Simulation summary

W segregant at the N-terminated Rh(111)/TiN(111) coincidence interface, substituting on the most open Rh site, one solute atom per 1.00 nm², matched at 16:13 surface cells, rotated by 13.9°, TiN strained by -0.4% and -0.4%
functional: r²SCAN
remark: not checked against measurements; an idealized interface, with no sites tried inside the TiN
segregation energy from a substitutional site in bulk Rh (negative if bound): -0.12 eV

amorphous SiO2 (OH/Si = 1/6, modeled as Si36O75H6), reaction Si-OH + NH3 → Si-NH2 + H2O of one molecule with one Si-OH bond, for a representative 1.61 Å bond between the Si under attack (bound to 4 O) and the leaving-group O (bound to 1 H and 1 Si, bond angle 119°)
functional: r2SCAN+rVV10
remark: not checked against measurements; the glass is a bond-switching model
energy of the molecule beside the bond before it reacts (relative to the free gas and the empty glass): -0.44 eV

a-InGaZnO (In:Ga:Zn = 5:1:3), Zn atom (bonded to 4 O; 2.77 Å from the defect) at interstitial H (charge -1; as H on metal; nearest metals In at 2.0 Å, In at 2.1 Å, In at 2.3 Å, Zn at 2.8 Å and Ga at 3.4 Å)
functional: LAK on r2SCAN geometries
remark: such values missed their lab check; a learned potential made the glass; usually not the lowest form at this charge
quadrupole coupling C_Q of ⁶⁷Zn: 22.4 MHz

gas-phase reaction TaF4(OH) → TaF4 + OH
functional: PBE0-D3(BJ)
Ta-O distance to the leaving ligand in the reactant: 1.867 Å
total Wiberg-Mayer bond order to the leaving ligand: 1.06
relaxed force constant of the bond that breaks: 411 N/m
Bader charge on the leaving ligand in the reactant: -0.54 e
electronic dissociation energy to unrelaxed fragments: 535 kJ/mol

adsorbate-free W (110) facet, surface W atom (bonded to 10 W, and to Al of the adsorbate; level with the adsorbate-free surface's top heavy atom; one of 3 alike) beside reacted AlMe3 (split into CH3Al (on W) and 2 × CH3 (on W)), 0.88 nm⁻² coverage
functional: PBEsol ΔSCF on r2SCAN+rVV10 geometries
remark: its lab check passed, but had no case like this; other products may be lower
core-level W 4f7/2 binding energy (from the Fermi level, calibrated to one measured line): 30.98 eV
core-level W 4f7/2 binding-energy shift (relative to the substrate's own line): -0.41 eV

Σ = 99 (771) symmetric [1-10] tilt boundary in fcc Ir
functional: PBEsol
remark: the same calculation in r2SCAN missed its lab check
grain boundary energy: 1.476 J/m²

hydrogenated silicon-rich silicon nitride (SRN, a-SiN:H, H atomic fraction 13%) represented by Si52N56H16, reaction Si-N + H2 → Si-H + H-N of one molecule with one Si-N bond, at one 1.79 Å bond picked for a low product, with the attacked Si bonded to 3 N and 1 Si, and the leaving N to 3 Si at angles of 111° and 128° to the bond, at the transition state
functional: r2SCAN+rVV10
remark: the glass is a bond-switching model
imaginary wavenumber with the rest of the glass held still: 1216 cm-1
distance from the attacked Si to the leaving N: 1.98 Å
distance from the attacked Si to the molecule's attacking H: 1.85 Å
distance from the molecule's attacking H to the transferred H: 1.11 Å
distance from the leaving N to the transferred H: 1.21 Å

butanal adsorbed on amorphous SiO2 with 4.1 OH per nm², adsorbed without dissociation, 0.69/nm²
functional: r2SCAN+rVV10
remark: one small patch, and a learned potential made the glass; the surface is metastable, as it has a lower form; at best metastable, as a reacted form is lower in r2SCAN+rVV10
deformation energy of the surface: 0.19 eV
deformation energy of the adsorbate: 0.03 eV
interaction energy of the deformed adsorbate and surface: -1.41 eV
nonlocal dispersion term of the adsorption energy: -0.38 eV

OH-terminated amorphous HfO2 (6.7 OH nm⁻²), reaction Hf(NO3)4 → Hf(NO3)3* + NO3*, slab cell with a surface area of 1.19 nm²
functional: ωB97M-V//r2SCAN+rVV10
remark: not checked against measurements; one patch of a glass that a learned potential made
reaction energy (from the separated reactants to the adsorbed products): -2.88 eV

gas-phase protolysis WH2Cp2 + CH3OH → WH2(CH3O)Cp + CpH
functional: ωB97X-D3(BJ)
W-O distance (new bond in the first product): 1.83 Å
W-O Mayer bond order (new bond in the first product): 1.17
Hirshfeld charge on the W in the first product: 0.31 e
H-C distance (new bond in the second product): 1.11 Å
H-C Mayer bond order (new bond in the second product): 0.92

NH2/NH-terminated amorphous Si3N4 (4.3 NH2/nm², 4.3 NH/nm²), HfCl4 adsorbed on a full inhibitor layer of 1,2-ethanedithiol (bound by ethanedithiol + NH2* → C2H5S2* + NH3; 3.4 per nm²), 1.16 nm² slab cell, gas phase at 10 Pa
functional: transition-state theory on HSE06-D3(BJ)//r2SCAN+rVV10
remark: not checked against measurements; one patch of a glass that a learned potential made; the reference layer relaxed to a lower form; the slab has a lower form; with estimated vibrations
log10 of the equilibrium fractional coverage by the intact molecule, ignoring reactions (250 °C): -1.4

amorphous In-Ga-Zn oxide (In:Ga:Zn = 1:1:2), In atom (neighbours O at 2.10, 2.16, 2.17, 2.18, 2.23 and 2.30 Å; nearest metal Zn at 3.11 Å; 3.36 Å from the defect) at interstitial H (charge 0; as H on metal; nearest metals Zn at 1.7 Å, In at 1.8 Å, Zn at 2.7 Å, Ga at 3.3 Å and In at 3.4 Å)
functional: LAK on r2SCAN geometries
remark: a learned potential made the glass; the structure isn't a minimum in HSE06; this form is never the stable one in HSE06
net s spin on the atom (in its PAW sphere): -0.003 electrons
net p spin on the atom (in its PAW sphere): -0.004 electrons
net d spin on the atom (in its PAW sphere): 0.000 electrons

MoOI on the (110) surface of molybdenum
functional: rev-vdW-DF2
remark: this method missed its lab check on binding energies
harmonic free energy of adsorption at 10 Pa (200 °C): -5.06 eV
harmonic free energy of adsorption at 10 Pa (300 °C): -4.76 eV
harmonic free energy of adsorption at 10 Pa (400 °C): -4.46 eV

SiMeCl3 adsorbed on bare NiAl(110), adsorbed without dissociation, 1.08/nm²
functional: rev-vdW-DF2
remark: the same calculation in r2SCAN+rVV10 missed its lab check; at best metastable, as a reacted form is lower in r2SCAN+rVV10
adsorption energy (negative if bound): -0.38 eV

the gas-phase dissociative electron attachment e⁻ + Ir(SiH3)(CO) → Ir(CO) + SiH3⁻
functional: r2SCAN-D4//ωB97X-D3(BJ)
remark: not checked against measurements; includes a large, rough spin-orbit shift
thermochemical threshold energy at 0 K: 1.58 eV

vapor-phase conversion of Si(OCH3)4 and BH3 into SiH(OCH3)3 and BH2OCH3 by exchange of ligands
functional: transition-state theory with Eckart tunneling on ωB97M-V//ωB97X-D3(BJ)
remark: not checked against measurements; overstated, as the saddle lies below the reactants
log10 of the reaction probability per collision (100 °C, high-pressure limit): -6.9
log10 of the reaction probability per collision (200 °C, high-pressure limit): -6.4
log10 of the reaction probability per collision (300 °C, high-pressure limit): -6.1
log10 of the reaction probability per collision (400 °C, high-pressure limit): -5.9

bare (111) face of platinum, reaction [C2H3O2]* + MoCl5 → Cl* + [C2H3O2]MoCl4* at a full inhibitor layer of acetic acid (bound by AcOH → C2H3O2* + ½ H2; 7.2 per nm²), slab cell with a surface area of 1.67 nm²
functional: optB88-vdW//r2SCAN+rVV10
remark: not checked against measurements; an unconfirmed saddle
transition-state energy (relative to the separated reactants): 1.32 eV

a-InGaZnO (In:Ga:Zn = 2:1:1), H atom (neighbours In at 1.82 Å (which has 5 O), In at 2.07 Å (4 O); nearest O at 2.61 and 2.68 Å) at an O vacancy holding one H (charge -1; as H on metal; the missing O was bonded to 3 In and 1 Ga; nearest metals In at 1.8 Å, In at 2.4 Å, Ga at 2.6 Å, In at 3.5 Å and In at 3.6 Å)
functional: r²SCAN
remark: such values missed their lab check, which had only other elements; a learned potential made the glass; it may ionize in a larger cell; metals trap two of the electrons, and in HSE06 such forms are almost never as stable as charge +1; includes a lasting rearrangement of the glass
quadrupole coupling C_Q of ²H: 0.042 MHz
field-gradient asymmetry η: 0.57

Zr + Lu system (two neutral atoms in free space), pair energy minus the sum of the isolated-atom energies, lowest state found
functional: scalar-relativistic PBE0
remark: not checked against measurements
interaction energy (0.8 Å apart): 571.9 eV
interaction energy (0.9 Å apart): 347.6 eV
interaction energy (1 Å apart): 214.1 eV
interaction energy (1.1 Å apart): 133.9 eV
interaction energy (1.2 Å apart): 85.00 eV
interaction energy (1.3 Å apart): 54.37 eV

a-InGaZnO (In:Ga:Zn = 4:2:3), In atom (with a share of the trapped electrons; neighbours O at 2.17, 2.21 and 2.27 Å; nearest metal In at 2.89 Å; 3.73 Å from the defect) at interstitial H (charge -1; as a hydroxyl; nearest metals Zn at 2.4 Å, Zn at 2.4 Å, Ga at 2.5 Å, Zn at 2.6 Å and Ga at 2.8 Å)
functional: LAK on r2SCAN geometries
remark: such values missed their lab check, which had only other elements; a learned potential made the glass; it may ionize in a larger cell; metals trap two of the electrons, and in HSE06 such forms are almost never as stable as charge +1
quadrupole coupling C_Q of ¹¹⁵In: 310 MHz
field-gradient asymmetry η: 0.63

Ge (germanium) [P63/mmc], substitutional In on the Ge site at the I3 (T2) (0001) stacking fault, charge state -1
functional: r2SCAN (VASP)
remark: not checked against measurements
segregation energy (on the site nearest the fault plane, negative if bound): 0.004 eV

amorphous InGaZnO4 (cooled at 3 K/ps), 24 In atoms, defect-free, quenched sample 3
functional: LAK on r2SCAN geometries
remark: such values missed their lab check, which had only other elements; a learned potential made the glass
mean size of the quadrupole coupling C_Q of ¹¹⁵In (over all): 201 MHz
mean size of the quadrupole coupling C_Q of ¹¹⁵In (over the 9 bonded to 5 O): 202 MHz
mean size of the quadrupole coupling C_Q of ¹¹⁵In (over the 14 bonded to 6 O): 193 MHz

polar orthorhombic (Pca21) Hf0.5Zr0.5O2 with Mg on 3.12% of the cation sites and compensating vacancies on 1.56% of the O sites, (001) layer under equibiaxial strain of +2%, one Zr16Hf15MgO63 special quasi-random cell, domain-wall-free switching through Pbcm with oxygen displaced across the cation layers
functional: PBEsol
remark: not checked against measurements
switching barrier: 150.8 meV per formula unit
energy of the reversed state relative to the start, with the dopants left in place: 0.5 meV per formula unit
spontaneous polarization (half the charge switched along c): 68.7 μC/cm²

one lithium atom on a free-standing, defect-free graphene sheet
functional: rev-vdW-DF2 on r2SCAN+rVV10 geometries
remark: the same calculation in r2SCAN+rVV10 missed its lab check
binding energy (at its deepest site, against the free atom, positive if bound): 1.31 eV
energy relative to the free atom (at the transition state for passing through): 6.21 eV

AlSb (aluminum antimonide) [F-43m], 1/6[11-2](111) slip, glide set, εxx = εyy = −2% with z along the slip-plane normal
functional: PBEsol on r2SCAN geometries
remark: not checked against measurements
unstable stacking fault energy (relaxed only along the normal): 1157 mJ/m²
fault energy after the whole slip (relaxed only along the normal): 16.6 mJ/m²

gas-phase dissociative ionization e⁻ + MeOCH2CH2OMe → CH3OCHCH2OCH3⁺ + H + 2 e⁻, parent molecule: 1,2-dimethoxyethane
functional: CCSD(T)//ωB97X-D3(BJ)
thermochemical threshold energy at 0 K: 10.39 eV

In(EtCp) adsorbed on bare Cu(111), adsorbed without dissociation, 1.14/nm²
functional: r2SCAN+rVV10
remark: this method missed its lab check
adsorption energy (negative if bound): -1.82 eV

NbSi2 (niobium disilicide) [P6222], randomly distributed substitutional Nb on Si sites, 9% of Si sites, equivalent to 5.8 per 100 total lattice sites, no thermal vibrations, isotropic average
functional: r2SCAN + Kubo-Greenwood on PBEsol geometries
remark: not checked against measurements
residual resistivity: 185 μΩ cm
residual resistivity per defect concentration: 32 μΩ cm per % of sites

SiO2 on Si(001), Si dangling bond (backed by three Si, a model of the Pb1 centre) with added Cl near the interface, 0.7 Å into the Si from interface 2
functional: r²SCAN
remark: one site in one model; the site was built around H, so may be tight; a lower structure may be missing; not checked against measurements
binding energy (positive if bound) relative to a free Cl atom (charge 0 before and after): 3.75 eV
binding energy (positive if bound) relative to a free Cl atom (Fermi level at the VBM of Si): 3.75 eV
binding energy (positive if bound) relative to a free Cl atom (Fermi level at mid-gap of Si): 3.75 eV
binding energy (positive if bound) relative to a free Cl atom (Fermi level at the CBM of Si): 3.68 eV

initially bare Si0.5Ge0.5(100), with buckled dimers (p(2×2)), after adsorbing 4.9 Br per nm², reaction 1/2 Br2(g) → Br(surface), 1.23 nm² cell
functional: RPA@PBEsol//r2SCAN+rVV10
remark: r2SCAN+rVV10 missed its lab check on metals; one random arrangement of the alloy
mean reaction energy (from zero up to this coverage): -2.08 eV

Au5Ba [P6/mmm], r2SCAN lattice parameters and atomic positions
functional: PBEsol + Boltzmann transport with a constant relaxation time
remark: the same calculation in r2SCAN missed its lab check on Hall coefficients for a constant mean free path; a component's sign depends on the scattering that is assumed; so anisotropic that a polycrystal's value can lie far from the mean
ordinary weak-field Hall coefficient at 295 K (negative if electron-like) (field along a): 1.03 ×10⁻¹⁰ m³/C
ordinary weak-field Hall coefficient at 295 K (negative if electron-like) (field along c): -2.72 ×10⁻¹⁰ m³/C
ordinary weak-field Hall coefficient at 295 K (negative if electron-like) (averaged over directions): -0.218 ×10⁻¹⁰ m³/C

Rh [Fm-3m], As on Rh's site at the top of the slip by 1/6[11-2] on (111)
functional: r²SCAN
Bader charge of As (on the site nearest the fault plane): 0.11 e
distance from As to its nearest atom (on the site nearest the fault plane): 2.609 Å
Bader charge of As (far from the fault): 0.12 e
distance from As to its nearest atom (far from the fault): 2.683 Å
relaxation volume (far from the fault): 0.9 Å³